Simulation summary

Within DFT (r2SCAN), Ba2In2Zn3 in C2/m is found to have a zz component of the Ba electric-field-gradient tensor in its principal axis system of -4.31 ×10²¹ V/m², an EFG asymmetry parameter η at the Ba site of 0.79, a modulus of the barium nuclear quadrupole coupling e²Qq/h of 24.6 MHz, a highest NQR transition frequency for Ba of 13.5 MHz, a zz component of the In electric-field-gradient tensor in its principal axis system of 6.63 ×10²¹ V/m² and an EFG asymmetry parameter η at the In site of 0.53. HgWO3F2 in P21/m was studied in DFT (r2SCAN), where its effective mass of electrons equals 1.40 m_0.